Computed values

ReTi2S2Se4 (space group P3m1, #156) / SevenNet-l3i5 (machine-learned potential) (remark: doubtful: it includes the strain energy of another functional's geometry) / formation enthalpy: -0.8 eV atom⁻¹